- GaN(10-10) fully covered with Ga-OH and N-H groups (one OH per top Ga, one H per top N), surface Ga atom (bonded to 3 N, and to Cl of the adsorbate; 1.7 Å below the adsorbate-free surface's top heavy atom) beside reacted SiMe3Cl (split into C3H10OSi (with OH from the slab, with no bond to the surface) and Cl (on Ga)), θ = 1.01 nm⁻²: r2SCAN+rVV10 (remark: other products may be lower) min. Ga-N bond distance 1.93 Å, maximum bond distance r_max(Ga–N) 1.94 Å, gallium–chlorine bond distance to the adsorbate 2.19 Å